First-principles data

CaCe3S4 [Cmmm] was studied in PET-OMat-S (machine-learned potential), where its formation energy equals -2.03 eV/atom.